Calculated properties

At the HSE06+D3 level, 1T-SnSe2 shows a calculated band gap of 1.1 eV. Experimentally, SnSe2 (P-3m1) has a band gap of 0.97 eV (trigonal, indirect). At the r2SCANh level, columbite CoNb2O6 shows a calculated band gap of 3.0 eV.